Calculated properties

formula; symmetry; case; functional; remark; result
triclinic K2CoCr4O14·2H2O; P-1; -; r2SCAN+U; -; "single-crystal elastic constant C24 7.4 GPa; single-crystal elastic constant C25 -2.8 GPa; single-crystal elastic constant C26 -1.9 GPa; single-crystal elastic constant C34 -5.5 GPa; single-crystal elastic constant C35 2.6 GPa; single-crystal elastic constant C36 -4.5 GPa"
monoclinic KLu5S8; C2/m; -; r2SCAN+rVV10; -; calculated smallest direct band-gap energy E_g,dir 2.49 eV
tetragonal Nb5GaSn2; I4/mcm; -; r²SCAN; -; N(E_F) with SOC 0.54 per eV per atom
trigonal Eu3MgTa2O9; P-3m1; -; r²SCAN; -; "modulus of the tantalum nuclear quadrupole coupling e²Qq/h 173 MHz; Ta NQR frequency ν_NQR (highest line) 37.1 MHz"
Ca2AlRhO6; P21/c; -; r²SCAN; -; "⟨q_Bader⟩(Ca) 1.60 e; ⟨q_Bader⟩(Al) 2.60 e; ⟨q_Bader⟩(Rh) 1.80 e; ⟨q_Bader⟩(O) -1.27 e"
rhombohedral LaSc3Al8; R3m; -; r²SCAN; -; formation energy from the elements -0.49 eV atom⁻¹
monoclinic Ca2ScTaO6; P21/m; -; r²SCAN; -; "single-crystal elastic constant C44 104 GPa; single-crystal elastic constant C55 96.0 GPa; single-crystal elastic constant C66 91.5 GPa; single-crystal elastic constant C15 5.1 GPa; single-crystal elastic constant C25 -2.7 GPa; single-crystal elastic constant C35 1.2 GPa"
rhombohedral Ta3Mo4; R-3m; -; r²SCAN; -; "optical absorption per unit volume of a small spherical particle in water between 400 and 700 nm 11 μm²/μm³; optical absorption per unit volume of a small spherical particle in water between 700 and 1350 nm 4.0 μm²/μm³"
rhombohedral AgAsSe2; R-3; -; r2SCAN+rVV10; -; "average volume of silver atoms by Bader partitioning 20.5 Å^3; average volume of arsenic atoms by Bader partitioning 22.9 Å^3; average volume of selenium atoms by Bader partitioning 26.1 Å^3"
Mg4IrPd3; P4/mmm; -; r²SCAN; -; V/N 15.3 Å3/atom
monoclinic RbMnPuSe3; P21/m; -; r2SCAN+rVV10; -; "band center ε_5f − E_VBM of occupied Pu states -0.79 eV; n(Se 4p) per atom summed over filled states 4.8; band center ε_4p − E_VBM of occupied Se states -2.73 eV"
Hf5Sn4; P63/mcm; -; r²SCAN; -; V/N 21.6 Å3/atom
monoclinic K2LiTbCl6; P21/c; -; r2SCAN+rVV10; -; "minimum lithium–chlorine bond distance d_min 2.54 Å; minimum terbium–chlorine bond distance d_min 2.63 Å; minimum potassium–chlorine bond distance d_min 3.12 Å"
tetragonal ScZn2Al2; I4/mmm; -; r²SCAN; metallic, and in good metals electrons carry most of the heat; "bulk-to-shear modulus ratio 1.63; speed of longitudinal sound waves 6.10 km s⁻¹; transverse acoustic velocity 3.54 km s⁻¹; mean sound velocity v_m 3.93 km s⁻¹; T_Debye 455 K; κ_ph,min 1.1 W/m-K"
monoclinic Ag2SbAsTe4; P2/m; recoil-free γ-ray resonance absorption by antimony-121; r2SCAN+rVV10; -; "δ_IS (Sb, rel. to InSb) -5.59 mm/s; nuclear quadrupole coupling constant of antimony -0.19 mm/s"
tetragonal Sc5RhAu4; P4/mmm; -; r²SCAN; -; "energy width ΔE of the hyperbolic window 0.00 eV; average interband ε₂ between 800 and 2500 nm 18"